Simulation summary

* SrN in C2/m, (010) surface, 9.3 Å film: r2SCAN+rVV10 γ$_{surf}$ 0.96 J/m^2
* o-SiP$_{2}$ in Pnma, isolated sheet, 3 layers: rVV10 ionization potential (IP) 5.67 eV
* RhMn$_{3}$, (111)-oriented film, about 8 Å thick, with Ir for the outermost Mn: PBEsol work function φ 5.26 eV
* CsH$_{5}$P$_{2}$O$_{8}$ in P-1, neutral V$_{\mathrm{O}}$ (site 7 of 8), 32-atom cell, from the pure elements: r2SCAN formation energy 3.63 eV
* KNaSr2Cl6 in R3, Rb substituting for K, 1 in 4: PBEsol calculated widest DOS gap near the Fermi level E$_{F}$ 5.266 eV, calculated energy gap between occupied and unoccupied states 5.266 eV
* TaBi$_{2}$NaO$_{6}$ in R3, neutral Ta$_{\mathrm{Na}}$, 40-atom cell: LDA (remark: doubtful: the moment doesn't fit the electron count, so bands are partly filled on this k-mesh) net spin magnetic moment per cell 1.886 Bohr magnetons, max. atomic spin moment m$_{s}$ 0.839 Bohr magnetons
* Ga$_{13}$N$_{2}$ in R-3m: r2SCAN formation enthalpy 0.03 eV atom⁻¹
* NiPt$_{5}$P in P4/mmm, Cu$_{\mathrm{Ni}}$, 1 in 4: PBEsol (remark: doubtful) energy of substitution -0.34 eV
* TcAg$_{2}$Br$_{6}$, Zn$_{\mathrm{Ag}}$ in a sheet, 1 in 8: MS-B86bl work function φ 5.66 eV
* Al$_{2}$Ni$_{3}$Co$_{2}$ in C2/m, (100)-oriented surface, 11.2 Å film: PBEsol total magnetic moment per atom 0.46 μB per atom
* La3Ga2Ge4, (001) film, about 8 Å thick (on the ordered crystal's own axes), with Zn for the outermost Ga: PBEsol D(E) averaged from about 0.2 eV below to about 0.2 eV above E$_{F}$ 0.427 states/eV per atom
* WNbHfC$_{3}$ in P3m1, (11-20)-oriented surface, 6.3 Å film: vdW-DF2 work function φ 4.28 eV
* Zr3CAs in Cmcm, (110) surface, 13.3 Å film: PBEsol work function φ 3.45 eV
* Pt5PdGe2Si in Amm2, (010) surface, 22.8 Å film: r2SCAN D(E) averaged from about 0.2 eV below to about 0.2 eV above E$_{F}$ 0.239 states/eV per atom
* ordered RuPdSb$_{0.5}$As$_{0.5}$ in P-4m2: PET-OMAD-S (machine-learned potential) mean atomic volume 16.9 Å^3/atom
* CdZnZr$_{4}$O in P-1: r2SCAN+D3(BJ)-ATM calculated band gap E$_{g}$ 0.00 eV
* Ga$_{2}$PdRhLa in P4/nmm, (100)-oriented surface, 8.7 Å film: r2SCAN work function φ 3.82 eV
* CrMg$_{2}$SrN$_{4}$ in Pmn2$_{1}$, P$_{\mathrm{N}}$ (site 1 of 3), 1 in 16: r2SCAN energy of substitution 1.07 eV
* GaPd$_{2}$Ca$_{2}$ in C2/c, (010)-oriented surface, 5.6 Å film: r2SCAN average nearest-neighbor distance 2.648 angstrom, film thickness t from the outermost nuclear positions 4.426 angstrom, shortest nearest-neighbor distance 2.474 angstrom
* Ni$_{3}$Cr$_{3}$C$_{2}$N$_{2}$ in Cm: BEEF-vdW (remark: doubtful: the cell and its end members may not have kept one structure) alloy formation enthalpy from the Cmcm parent compounds Cr$_{3}$CN and Ni$_{3}$CN -45.11 meV per atom
* W$_{3}$TaS$_{5}$Se$_{3}$ in P3m1, Mo$_{\mathrm{W}}$ (site 1 of 3), 1 in 9: r2SCAN+D3(BJ) lattice constant a 3.254 angstrom, unit-cell parameter c 25.20 angstrom, ⟨d$_{NN}$⟩ (dopant site, 6-fold coordination) 2.430 angstrom, relative change in mean atomic volume -0.004 %
* La2YAg in C2/m, neutral Ag interstitial, 32-atom cell, from the pure elements: HSE06 (remark: doubtful: it includes the strain energy of another functional's geometry) formation energy 0.33 eV
* B$_{6}$PAs$_{3}$Sb$_{2}$ in P3m1: LDA calculated widest DOS gap near the Fermi level E$_{F}$ 0.483 eV, calculated energy gap between occupied and unoccupied states 0.483 eV
* ZnW$_{2}$Ti$_{3}$ in P4/mmm, (110)-oriented surface, 4.5 Å film: WC (remark: doubtful: it includes the strain energy of another functional's geometry) γ$_{surf}$ 2.58 J/m^2